DFT results

We ran PBE on the (0001) facet of hexagonal lanthana (space group P-3m1) (slab thickness = 6.0 Å) and found that its ionization potential is 5.53 eV. We ran PBE+D3(BJ) on a sheet of VSe2 (vanadium diselenide) (space group P-3m1) (1L nanosheet) and found that its cleaving energy is 0.61 J m-2. We ran LDA on the (100) surface of Pd4S (space group P-421c) (5.1 Å film) and found that its workfunction is 5.39 eV. We ran PBE on the (11-20) surface of Ga2AlAs2Sb (space group P3m1) (10.4 Å film) and found that its surface energy is 0.51 J m-2. We ran PET-OMat-S (machine-learned potential) on Mg substituting for Si in Ge2SiC (space group P3m1) (1 in 9) and found that its ΔE_sub is 0.88 eV. When the (010) facet of TiSi (titanium monosilicide) (space group Cmmm) (slab thickness = 4.1 Å) is calculated with PBE (remark: doubtful: it includes the strain energy of another functional's geometry), the surface energy is 1.01 J m-2. We ran PBE+U on a sheet of VF4 (vanadium tetrafluoride) and found that its maximum atom-resolved spin moment is 1.003 μ_B. When a sheet of MoSTe (space group P3m1) (layer count 3) is calculated with LDA (remark: doubtful), the workfunction is 3.90 eV. When the (11-20) facet of LaTiTaO6 (space group P312) (slab thickness = 10.5 Å) is calculated with PBE, the calculated band gap Eg is 2.88 eV. When Zr3NbN4 (space group Cmmm) is calculated with PBEsol, the average DOS within approximately ±0.4 eV of the Fermi level is 0.354 states/eV per atom. When a neutral missing In atom (V_In) (next to 1 As and 3 Sb) in In2AlAsSb2 (space group P3m1) (+2% biaxial strain in the (0001) plane of the ordered structure, 24-atom supercell) is calculated with PBEsol, the avg. 1NN radial relaxation around the defect (+ outward, − inward) is -0.428 Å and the largest displacement of a host atom is 0.436 Å. We ran PW91 on the (11-20) surface of Pb3SSeTe (space group P3m1) (6.5 Å film) and found that its CBM depth below vacuum is 4.00 eV.